Simulation summary

Formula  Symmetry  System  Method  Remark  Result  experimental value
orthorhombic ScRuSi  -  r2SCAN structure, axes b < a < c  r2SCAN + spin-orbit coupling  -  product ρλ of resistivity and mean free path (constant mean free path, along a) 25.0 ×10⁻¹⁶ Ω m²; product ρλ of resistivity and mean free path (constant mean free path, along b) 9.86 ×10⁻¹⁶ Ω m²; product ρλ of resistivity and mean free path (constant mean free path, along c) 13.7 ×10⁻¹⁶ Ω m²; product ρλ of resistivity and mean free path (constant mean free path, from the conductivity's mean over directions) 14.0 ×10⁻¹⁶ Ω m²  -
elementary step CH2CHCH2* + * → CH2CH* + CH2* on Si-terminated NiSi2(111)  -  -  rev-vdW-DF2  this method missed its lab check  activation barrier from the adsorbed reactant 1.84 eV  -
one Cl atom replacing one O atom in amorphous In-Ga-Zn oxide (In:Ga:Zn atomic ratio 2:2:1)  -  -  DD-PBE0  a learned potential made the glass; not checked against measurements; some of its traps are shallow in r2SCAN, and may ionise in a larger cell  standard deviation over sites of the transition level (+1/-1) 0.24 eV  -
perovskite SrTiO3 with 1 In_Ti and 1 Ta_Ti substitutions in 8 formula units  -  lowest arrangement found, stress-free, space group P1, pseudocubic axes a ≤ b ≤ c  DFT (PBEsol)  not checked against measurements; functionals give different space groups; the cell is polar, so this may be a frozen ferroelectric's response; omits the quantum motion that keeps real SrTiO3 non-polar; includes local shifts around the defects  ionic polarization from formal charges 14.4 μC/cm²  -
native oxide of tungsten, modeled as amorphous WO3 with 4.1 OH per nm²  -  reaction [C5H13O2Si]* + Ru(tmm)(CO)3 → [C5H13O2Si]Ru(tmm)(CO)2* + CO (Ru(tmm)(CO)3 = tricarbonyl(trimethylenemethane)ruthenium) at a full inhibitor layer of trimethoxy(propyl)silane (bound by Si(nPr)(OMe)3 + H* → SiC5H13O2* + CH4O; 2.0 per nm²), less one molecule per cell,, 1.46 nm² cell  optB88-vdW//r2SCAN+rVV10  not checked against measurements; an unconfirmed saddle; one patch of a glass that a learned potential made  transition-state energy (relative to the separated reactants) 0.92 eV; activation barrier (from the adsorbed state) 1.98 eV  -
diamond cubic Si  Fd-3m  Ir on Si's site  HSE06 hybrid DFT  not converged with the cell's size; spin-orbit coupling matters here, and is left out; less sure for a partly filled d or f shell  transition level above valence band (0/-1) 0.95 eV; transition level below conduction band (0/-1) 0.19 eV  Si (Fd-3m): defect level below the conduction band = 0.24 eV (for Ir, acceptor, substitutional, DLTS)
clean (110) surface of tungsten  -  reaction HfCp2Me2 → Hf(C5H5)2Me* + Me* (HfCp2Me2 = bis(cyclopentadienyl)dimethylhafnium) at a full inhibitor layer of bis(dimethylamino)dimethylsilane (bound by SiMe2(NMe2)2 → SiC4H12N* + C2H6N*; 1.3 per nm²), 1.48 nm² cell  r2SCAN+rVV10  not checked against measurements; an unconfirmed saddle; the inhibitors move aside, over an unknown barrier  transition-state energy (relative to the separated reactants) 1.51 eV; activation barrier (from the adsorbed state) 2.26 eV; shift of the transition-state energy by the inhibitor (inhibited less uninhibited surface, each at its best site) 3.91 eV  -
SiO2/GaN(1-100) interface  -  mean line of the regular O atoms inside the amorphous SiO2 in a stack  HSE06 ΔSCF  one small model of the interface  core-level O 1s binding energy (from the valence band maximum of GaN, calibrated to one measured line) 529.73 eV  -